DFT results

| crystal | case | method | remark | peak binding force on the escaping fragment [eV/Å] | Δz at F_max for the departing fragment [Å] |
|---|---|---|---|---|---|
| fluorinated monoclinic HfO2(001), with 7.6 bridging F per nm², then modified (added HF: 0.9 per nm²) | recoil ejection of HfF3 from the surface, 11.89 eV recoil along the outward surface normal applied to HfF₃ as a unit, bridging ligands included, 4 Hf-O and 2 F-Hf surface bonds, Hf 1.74 Å beneath the topmost atom, 1.06 nm² supercell, T = 0 K, single MD trajectory, fragment taken as the kicked atoms with any ligands carried along, less any that detached | r²SCAN molecular dynamics | may be off, as the trajectory didn't conserve energy well | 5.10 | 0.49 |
| initially bare Al(111), then modified (added Br: 7.3 per nm²) | recoil ejection of AlBr2 from the surface, kick along the outward normal to the group AlBr2 as a whole, which has 2 Al-Br bonds to the surface and whose Al lies 1.27 Å below the highest atom, 0.83 nm² cell at 0 K, one trajectory after a recoil of 3.434 eV, the departing fragment being the kicked atoms with any ligands that hung on them, less any that have broken away | r²SCAN molecular dynamics | - | 2.54 | 1.29 |